Within r²SCAN, a tetragonal ScZn8Si7Sb16(2 1 3) slab (#82) is found to have an E_surf of 0.63 J m⁻².
an orthorhombic Ru3Al2Ge(1 3 1) slab (#65) was studied in r²SCAN, where its E_surf equals 2.18 J m⁻².
Within r²SCAN, the (201) surface of Y4CuTe3 (Cmmm) is found to have an E_surf of 0.53 J m⁻².
Within r2SCAN+rVV10, a rhombohedral SnSb2Te4(11-20) slab (#160) is found to have an E_surf of 0.50 J m⁻².
Within r²SCAN, a cubic PbTiO3(3 1 0) slab (#221) is found to have an E_surf of 0.91 J m⁻².
an orthorhombic Ni9GaB8(0 1 0) slab (#63) (nonmagnetic calculation) was studied in r²SCAN, where its E_surf equals 2.04 J m⁻².
Within GGA-PBEsol, a hexagonal CoSn(0001) slab (#191) (nonmagnetic calculation) is found to have an E_surf of 1.44 J m⁻².
a cubic ScCu3(1 0 0) slab (#221) was studied in r²SCAN, where its E_surf equals 0.76 J m⁻².
a cubic Co7InN2(1 0 0) slab (#225) was studied in r²SCAN, where its E_surf equals 1.48 J m⁻².
Within r2SCAN+D4, the (001) surface of NbWSeS3 (Pm) is found to have an E_surf of 0.17 J m⁻².
an orthorhombic Mg3Pd3Zn2(0 1 1) slab (#71) was studied in r²SCAN, where its E_surf equals 1.26 J m⁻².
Within r²SCAN, a hexagonal Zr5Sn3P(10-11) slab (#193) is found to have an E_surf of 1.62 J m⁻².